DFT (PBEsol) predicts that the point defect Au(Rh) (site 1 of 2) in tetragonal IrRh₃ (I4/mmm, tetragonal) (1 in every 24 substituted) (remark: doubtful) has a substitution energy of 0.71 eV.

DFT (PBEsol) predicts that the (001) surface of LuSn2 (Cmcm) (4.3 Å film) has a calculated band gap of 0.00 eV.